AlIr2TiY (space group I-4m2, No. 119) / r²SCAN+SOC / energy of formation: -0.97 eV per atom
Al2W2MoTa3 (space group I4mm, No. 107) / LAK (remark: doubtful: it includes the strain energy of another functional's geometry) / energy of formation: -0.11 eV per atom
Zr2HfS3Te3 (space group P1, No. 1) / rVV10 / energy of formation: -1.25 eV per atom
PtTa (space group P4/nmm, No. 129) / HSE06 (remark: doubtful: it includes the strain energy of another functional's geometry) / energy of formation: -0.78 eV per atom
TiBr2I (space group Cmcm, No. 63) / r²SCAN+D3(BJ) (remark: doubtful: it includes the strain energy of another functional's geometry) / energy of formation: -1.48 eV per atom
Sn2Pb3MgSe6 (space group P3m1, No. 156) / BEEF-vdW / energy of formation: -0.63 eV per atom
WRu2Ir (space group Cmcm) / LDA / energy of formation: -0.24 eV per atom
Fe8Pt6CoPd (space group P-1) / r²SCAN / energy of formation: -0.28 eV per atom
MgS2C2O6F6 (space group R-3, No. 148), two-dimensional crystal, 1L / LAK (remark: doubtful: it includes the strain energy of another functional's geometry) / energy of formation: -1.80 eV per atom
Al2Ru4Sc3Lu3 (space group I4/mmm, No. 139) / PET-OMAD-S (machine-learned potential) / energy of formation: -0.49 eV per atom
PdPt2Ca4 (space group R-3m, No. 166) / PBEsol / energy of formation: -0.73 eV per atom
Hf2TiGa2 (space group P4/mbm) / HSE06 (remark: doubtful: it includes the strain energy of another functional's geometry) / energy of formation: -0.53 eV per atom
Ga4La9 (space group I4/m, No. 87) / MACE-MPA-0 (machine-learned potential) / energy of formation: -0.40 eV per atom
Y10CdAg (space group I4/mmm) / LDA / energy of formation: -0.10 eV per atom
PdCd3 (space group P63/mmc) / AM05 (remark: doubtful: it includes the strain energy of another functional's geometry) / energy of formation: -0.22 eV per atom
K2RbFrCl4 (space group P2/m, No. 10) / LAK (remark: doubtful: it includes the strain energy of another functional's geometry) / energy of formation: -2.26 eV per atom